First-principles data

1. Y4AsSe3 (space group #65): r²SCAN real permittivity ε′ at 633 nm -1.9, imaginary part of the dielectric function at 633 nm 1.7
2. YMg2Ag (space group Cmcm): r²SCAN real permittivity ε′ at 633 nm -14, imaginary part of the dielectric function at 633 nm 18
3. MgHf4Te8 (space group #166): r2SCAN+rVV10 real permittivity ε′ at 633 nm 0.67, imaginary part of the dielectric function at 633 nm 8.5
4. HfPd4In3 (space group #139): r²SCAN real permittivity ε′ at 633 nm -5.2, imaginary part of the dielectric function at 633 nm 19
5. CaAg2TeS4 (space group #74): r²SCAN real permittivity ε′ at 633 nm 11, imaginary part of the dielectric function at 633 nm 14
6. Ca8PtIn2 (space group #12): r²SCAN real permittivity ε′ at 633 nm -5.9, imaginary part of the dielectric function at 633 nm 12
7. α-pentatantalum trisilicide: r²SCAN real permittivity ε′ at 633 nm 6.6, imaginary part of the dielectric function at 633 nm 24
8. MgIn2Ga9 (space group P4/mmm): r²SCAN real permittivity ε′ at 633 nm -45, imaginary part of the dielectric function at 633 nm 25
9. PdSeS (space group #12): r²SCAN real permittivity ε′ at 633 nm 6.9, imaginary part of the dielectric function at 633 nm 16
10. Zr10Ga6C (space group #162): r²SCAN real permittivity ε′ at 633 nm 1.2, imaginary part of the dielectric function at 633 nm 18
11. Cs2Au2Tl (space group C2/c): r²SCAN real permittivity ε′ at 633 nm 4.5, imaginary part of the dielectric function at 633 nm 11
12. La2IrZn3Ge4 (space group #115): r²SCAN real permittivity ε′ at 633 nm -3.9, imaginary part of the dielectric function at 633 nm 23
13. LaPd2Ag3 (space group #191): r²SCAN real permittivity ε′ at 633 nm -3.5, imaginary part of the dielectric function at 633 nm 10
14. CaLa2Ni2 (space group #127): r²SCAN real permittivity ε′ at 633 nm -4.0, imaginary part of the dielectric function at 633 nm 22
15. SrMg4Ag (space group #51): r²SCAN real permittivity ε′ at 633 nm -16, imaginary part of the dielectric function at 633 nm 18
16. Mg8CuIn2 (space group #71): r²SCAN real permittivity ε′ at 633 nm -28, imaginary part of the dielectric function at 633 nm 32
17. La5PdAg4 (space group P4/mmm): r²SCAN real permittivity ε′ at 633 nm -1.0, imaginary part of the dielectric function at 633 nm 11
18. Ba2CaAsO6 (space group #225): r²SCAN real permittivity ε′ at 633 nm 2.5, imaginary part of the dielectric function at 633 nm 0.16
19. Mg4ZrTa3N8 (space group #166): r²SCAN real permittivity ε′ at 633 nm 1.3, imaginary part of the dielectric function at 633 nm 0.47
20. CaRuIrGe2 (space group #119): r²SCAN real permittivity ε′ at 633 nm 3.8, imaginary part of the dielectric function at 633 nm 18
21. ScTiPd2 (space group #225): r²SCAN real permittivity ε′ at 633 nm -7.4, imaginary part of the dielectric function at 633 nm 5.5
22. SrPt2Cd4 (space group #136): r²SCAN real permittivity ε′ at 633 nm -9.6, imaginary part of the dielectric function at 633 nm 15
23. Ba2CaTe2 (space group #127): r2SCAN+rVV10 real permittivity ε′ at 633 nm 3.0, imaginary part of the dielectric function at 633 nm 5.3
24. ScCuAuZn (space group F-43m): r²SCAN real permittivity ε′ at 633 nm -9.9, imaginary part of the dielectric function at 633 nm 6.7
25. EuAg5In (space group #62): r²SCAN real permittivity ε′ at 633 nm -14, imaginary part of the dielectric function at 633 nm 14
26. La4SnTe2Se (space group #10): r2SCAN+rVV10 real permittivity ε′ at 633 nm 4.4, imaginary part of the dielectric function at 633 nm 7.7
27. MoRhIr2 (space group #38): r²SCAN real permittivity ε′ at 633 nm 12, imaginary part of the dielectric function at 633 nm 46
28. NbFeIrAl (space group #216): r²SCAN real permittivity ε′ at 633 nm 13, imaginary part of the dielectric function at 633 nm 22
29. Y2RhSn (space group #11): r²SCAN real permittivity ε′ at 633 nm -3.6, imaginary part of the dielectric function at 633 nm 17
30. CaCuP (space group #194): r²SCAN real permittivity ε′ at 633 nm 27, imaginary part of the dielectric function at 633 nm 7.4
31. Hf4MoZn3 (space group #123): r²SCAN real permittivity ε′ at 633 nm 4.9, imaginary part of the dielectric function at 633 nm 22
32. AgBi2F11 (space group Ibam): r²SCAN real permittivity ε′ at 633 nm 3.1, imaginary part of the dielectric function at 633 nm 2.7